{"compound": "LiF(100) surface", "system": "ligand transfer F* + AlH(CH3)2 → H* + AlF(CH3)2, which hands H to a top Li atom (originally bonded to 5 F), surface area of 1.18 nm² per cell", "method": "r²SCAN+rVV10", "remark": "the ligand ends on another atom", "H-Li separation in the product between the intended bonding partners [Å]": 4.45}